DFT results

Q: What does HSE06@PBE give for the (100) surface of GeSi2 in C2/m (5.9 Å film, hydrogen-capped)?
A: The calculated VBM–CBM gap is 2.17 eV.

Q: What does r²SCAN give for the (110) facet of SrCaTe2 in P4/mmm (16.2 Å film)?
A: The avg. NN distance r_NN is 3.225 Å, the distance between the top and bottom atomic planes of the slab is 13.41 Å and the shortest nearest-neighbor distance is 3.115 Å.

Q: What does GGA-PBEsol give for the (110) facet of CoNiSnSi in P4mm (9.1 Å film)?
A: The mean density of states in a window of roughly ±0.2 eV centred on E_F is 0.693 states/eV per atom.

Task: estimate the GGA-PBE result for the (10-10) surface of HfNbAlC in P-3m1 (8.3 Å film).
Answer: avg. NN distance r_NN 2.335 Å, distance between the top and bottom atomic planes of the slab 7.026 Å and shortest nearest-neighbor distance 2.141 Å

Task: estimate the EAM (force field) result for the (010) facet of CoAgCu3 in Imm2 (5.4 Å film).
Answer: surface formation energy 1.53 J m⁻²

Task: estimate the r²SCAN result for La substituting for Ta in TaIrO4 in Pmn21 (1 in 4).
Answer: ΔE_sub -1.72 eV

Task: estimate the r2SCAN+rVV10 result for the (10-10) facet of nickeline (NiAs) in P63/mmc (15.6 Å film).
Answer: mean density of states in a window of roughly ±0.2 eV centred on E_F 0.519 states/eV per atom

Task: estimate the GGA-PBEsol result for CrNi3 in P-6m2.
Answer: unit cell dimension a 2.467 Å, lattice parameter c 8.004 Å, density 8.981 g cm⁻³, avg. NN distance r_NN 2.441 Å and shortest nearest-neighbor distance 2.433 Å

Q: What does GGA-PBEsol give for the (111) facet of TaRu3 in Pm-3m (4.5 Å film)?
A: The mean density of states in a window of roughly ±0.2 eV centred on E_F is 1.170 states/eV per atom.

Task: estimate the DFT-LDA result for MgGeBr6 in R3.
Answer: average electron effective mass 0.49 m_0

Q: What does SevenNet-l3i5 (machine-learned potential) give for PtCu5 in P-3m1?
A: The formation energy is -0.02 eV/atom.

Task: estimate the HSE06@PBE result for Ga4PAs2Sb in Pmm2.
Answer: calculated maximum bandgap in the neighbourhood of the Fermi energy 1.001 eV and calculated occupied-unoccupied gap 1.001 eV